Computed values

1. PdB4 (R-3m, No. 166): DFT-r2SCAN density of electronic states g(E) within roughly 0.2 eV on either side of the Fermi level 0.113 states/eV per atom, direction-averaged ωp 5.090 eV, ab-plane unscreened plasma frequency 4.695 eV, Drude plasma energy ħω_p along the c axis 5.798 eV, ρ × λ (directional average) 16.20 10⁻¹⁶ Ω m², product of resistivity and electron mean free path in the ab plane 18.55 10⁻¹⁶ Ω m²
2. Ta2PtPd (Cmmm, No. 65), +1.5% biaxial strain in the (001) plane: DFT-HSE06 density of electronic states g(E) within roughly 0.2 eV on either side of the Fermi level 0.493 states/eV per atom, average Fermi velocity 6.455 10⁵ m/s, average in-plane stress (tensile positive) 7.656 GPa
3. tungsten dioxide (Fm-3m, No. 225): mBEEF density of electronic states g(E) within roughly 0.2 eV on either side of the Fermi level 1.532 states/eV per atom, average Fermi velocity 1.948 10⁵ m/s
4. HfTiIr4Zn2 (P4/mmm, No. 123): MS-B86bl density of electronic states g(E) within roughly 0.2 eV on either side of the Fermi level 0.112 states/eV per atom
5. CuAgSn (R-3m, No. 166): DFT-PBEsol density of electronic states g(E) within roughly 0.2 eV on either side of the Fermi level 0.306 states/eV per atom, G_VRH 24.60 GPa, Hill Young's modulus EH 67.64 GPa, C11 146.3 GPa, C12 79.22 GPa, C13 60.54 GPa
6. Co2Fe (C2/c, No. 15): vdW-DF-cx density of electronic states g(E) within roughly 0.2 eV on either side of the Fermi level 1.149 states/eV per atom, spin polarisation of the electronic states near the Fermi level -44.90 %, largest atomic spin magnetic moment 2.466 Bohr magnetons
7. MoP (P-6m2), +0.5% biaxial strain in the (0001) plane: OFR2 density of electronic states g(E) within roughly 0.2 eV on either side of the Fermi level 0.410 states/eV per atom, average Fermi velocity 5.919 10⁵ m/s, strain energy 0.766 meV/atom, average in-plane stress (tensile positive) 1.927 GPa
8. MoAlB4 (P6/mmm, No. 191): DFT-HSE06 density of electronic states g(E) within roughly 0.2 eV on either side of the Fermi level 0.289 states/eV per atom
9. W3Rh (Pm-3n): DFT-r2SCAN density of electronic states g(E) within roughly 0.2 eV on either side of the Fermi level 1.036 states/eV per atom
10. GeNbSi2C3Sn (Cm, No. 8): DFT-r2SCAN density of electronic states g(E) within roughly 0.2 eV on either side of the Fermi level 0.404 states/eV per atom
11. Al5N2As3 (Cm): DFT-r2SCAN density of electronic states g(E) within roughly 0.2 eV on either side of the Fermi level 0.020 states/eV per atom
12. Mg3AuCu2 (P-3m1, No. 164): DFT-HSE06 density of electronic states g(E) within roughly 0.2 eV on either side of the Fermi level 0.244 states/eV per atom
13. δ-tungsten mononitride, +0.75% shear strain between [0001] and [1-100]: HISS density of electronic states g(E) within roughly 0.2 eV on either side of the Fermi level 0.418 states/eV per atom, average Fermi velocity 8.588 10⁵ m/s, strain energy 0.263 meV/atom, shearing stress 1.100 GPa
14. ScRhPtIn (I-4m2, No. 119): vdW-DF3-opt2 density of electronic states g(E) within roughly 0.2 eV on either side of the Fermi level 0.306 states/eV per atom, average Fermi velocity 6.666 10⁵ m/s
15. OsTlOCl4 (C2/m, No. 12), +3% biaxial strain in the (100) plane, other dimensions held: rVV10 density of electronic states g(E) within roughly 0.2 eV on either side of the Fermi level 0.661 states/eV per atom, strain energy 19.84 meV/atom, average in-plane stress (tensile positive) 4.298 GPa
16. TaV2Ru (F-43m, No. 216): DFT (LDA) density of electronic states g(E) within roughly 0.2 eV on either side of the Fermi level 0.589 states/eV per atom, average Fermi velocity 4.727 10⁵ m/s
17. ZnMnSn (P4/nmm, No. 129), on the lattice of MgMnSn: DFT-PBEsol density of electronic states g(E) within roughly 0.2 eV on either side of the Fermi level 0.715 states/eV per atom, spin polarisation of the electronic states near the Fermi level -23.03 %, largest atomic spin magnetic moment 2.762 Bohr magnetons
18. Cr3MnSn2 (P4mm, No. 99): DFT-r2SCAN density of electronic states g(E) within roughly 0.2 eV on either side of the Fermi level 0.943 states/eV per atom
19. ScTi3Ag4 (I4mm, No. 107), on the lattice of Zr3ScAg4: DFT-PBEsol density of electronic states g(E) within roughly 0.2 eV on either side of the Fermi level 0.788 states/eV per atom
20. TaWGeSi3 (P4mm, No. 99), +1.6% biaxial strain in the (100) plane: DFT (LDA) density of electronic states g(E) within roughly 0.2 eV on either side of the Fermi level 0.249 states/eV per atom
21. Ca2Rh (Fm-3m, No. 225): mBEEF density of electronic states g(E) within roughly 0.2 eV on either side of the Fermi level 0.788 states/eV per atom, average Fermi velocity 3.995 10⁵ m/s
22. Ti2SiGe3 (Amm2), on the lattice of Mo2SiGe3: DFT-r2SCAN density of electronic states g(E) within roughly 0.2 eV on either side of the Fermi level 0.749 states/eV per atom, direction-averaged ωp 5.925 eV, ρ × λ (directional average) 8.052 10⁻¹⁶ Ω m²
23. Cu (Fm-3m), +1% biaxial strain in the (110) plane: MN12-L density of electronic states g(E) within roughly 0.2 eV on either side of the Fermi level 0.286 states/eV per atom, average Fermi velocity 11.44 10⁵ m/s
24. ZrNiP (P-6m2, No. 187): DFT-r2SCAN density of electronic states g(E) within roughly 0.2 eV on either side of the Fermi level 0.566 states/eV per atom, average Fermi velocity 4.033 10⁵ m/s, direction-averaged ωp 4.414 eV, ab-plane unscreened plasma frequency 4.392 eV, Drude plasma energy ħω_p along the c axis 4.457 eV, ρ × λ (directional average) 11.46 10⁻¹⁶ Ω m²
25. L12 Au3Cu, -4.5% uniaxial strain along [111]: LDA (VWN) (remark: doubtful) density of electronic states g(E) within roughly 0.2 eV on either side of the Fermi level 0.295 states/eV per atom, average Fermi velocity 8.976 10⁵ m/s
26. Pb2Ge3 (R3m), on the lattice of Sn2Ge3: DFT-r2SCAN density of electronic states g(E) within roughly 0.2 eV on either side of the Fermi level 0.100 states/eV per atom
27. SrMgZnSi2 (I-4m2, No. 119): DFT-r2SCAN density of electronic states g(E) within roughly 0.2 eV on either side of the Fermi level 0.190 states/eV per atom, direction-averaged ωp 2.599 eV, ab-plane unscreened plasma frequency 2.596 eV, Drude plasma energy ħω_p along the c axis 2.603 eV, ρ × λ (directional average) 43.49 10⁻¹⁶ Ω m², product of resistivity and electron mean free path in the ab plane 44.38 10⁻¹⁶ Ω m²
28. CaAg2Ga3 (P6/mmm, No. 191), on the lattice of CaPd2Ga3: WC density of electronic states g(E) within roughly 0.2 eV on either side of the Fermi level 0.249 states/eV per atom
29. Ca2AgSn (P4/mmm): r²SCAN+SOC density of electronic states g(E) within roughly 0.2 eV on either side of the Fermi level 0.413 states/eV per atom
30. Sc3As2S (Immm, No. 71), -3% biaxial strain in the (100) plane: DFT-HSE06 (remark: doubtful: the average over energy may be far from the value at the Fermi level itself, and can even change the other way) density of electronic states g(E) within roughly 0.2 eV on either side of the Fermi level 0.219 states/eV per atom
31. VNi2Ag (P4/mmm, No. 123), on the lattice of VPd2Ag: DFT-PBEsol density of electronic states g(E) within roughly 0.2 eV on either side of the Fermi level 1.113 states/eV per atom, average Fermi velocity 2.492 10⁵ m/s
32. InAu2Sb (Pm, No. 6), +1.5% uniaxial strain along [010], other dimensions held: DFT-r2SCAN density of electronic states g(E) within roughly 0.2 eV on either side of the Fermi level 0.389 states/eV per atom, average Fermi velocity 9.371 10⁵ m/s, strain energy 1.618 meV/atom, longitudinal stress in uniaxial tension (+) or compression (−) 1.438 GPa